Calculated properties

Formula  Space group  System  Functional  Remark  Result
intermetallic Au7Cu2  P-62m, #189  -  DFT-HSE06  doubtful  density of states N(E) averaged over approximately E_F ± 0.4 eV 0.241 states/eV per atom
Ac2H2SeTe  P-3m1, #164  -  DFT-HSE06  -  theoretical band gap E_g 2.91 eV
intermetallic CaNiGa2  Cmcm, #63  (1 1 0)-oriented surface, thickness t = 3.7 Å  DFT-r2SCAN  -  specific surface energy 1.13 J/m²
Mo2SSe2Te  P-6m2, #187  point defect V_{S}⁰, 36-atom simulation cell  rVV10  doubtful  total magnetic moment per cell 0.241 μB; largest local magnetic moment (spin contribution) 0.057 μB